otherwise H-terminated Si(111), band of the rock of GeH3 bonded to Si (mixed with the motion of the slab's own bonds; 4 modes per cell) at the reacting site after the step Ge2H6(g) → GeH3* + GeH3* (at two neighbouring top atoms (bare Si and bare Si)), 1.2 nm² supercell by r2SCAN+rVV10 (remark: not checked against measurements; the product may have lower forms; less sure, as it couples to atoms that were held) => IR intensity per cell from the dynamic dipole normal to the surface 0.0 km/mol
amorphous SiO₂ slab bearing 4.1 OH per square nanometer of surface, band of the O-H stretch of weakly hydrogen-bonded OH bonded to Si (one mode per cell) at the reacting site after the step O-H* + O-Hf(NEtMe)3* → (O)2Hf(NEtMe)2* + HNEtMe (earlier: Hf(NEtMe)4 binds at O-H and loses NEtMe as HNEtMe), 1.5 nm² supercell by r2SCAN+rVV10 (remark: not checked against measurements; one small patch, and a learned potential made the glass; the product may have lower forms) => IR intensity per cell from the dynamic dipole normal to the surface 0.6 km/mol
bare (1̄11) surface of monoclinic HfO₂, band of the symmetric C-H stretch of CH3 bonded to N (the higher in wavenumber of 2 such; 2 modes per cell) at the reacting site after the step SiMe2(NMe2)2 → SiMe2(NMe2)* + NMe2*, 1.3 nm² supercell by rev-vdW-DF2 (remark: not checked against measurements; the product may have lower forms) => IR intensity per cell from the dynamic dipole normal to the surface 37 km/mol
amorphous InGaZnO₄ slab bearing 6.9 OH per square nanometer of surface, band of the rock of CH3 bonded to C (mixed with the twist of CH2 bonded to C and Zn; the higher in wavenumber of 2 such; one mode per cell) at the reacting site before the step O-H* + O-ZnEt* → (O)2Zn* + C2H6 (earlier: ZnEt2 binds at O-H and loses Et as C2H6), 1.2 nm² supercell by DFT (PBEsol) (remark: not checked against measurements; one small patch, and a learned potential made the glass) => IR intensity per cell from the dynamic dipole normal to the surface 0.0 km/mol